Calculated properties

CCSD(T)//ωB97X-D3(BJ) run on the gas-phase dissociative electron attachment e⁻ + CFBrI → CBrI + F⁻ (remark: not checked against measurements) finished: 0 K thermochemical threshold energy = 0.82 eV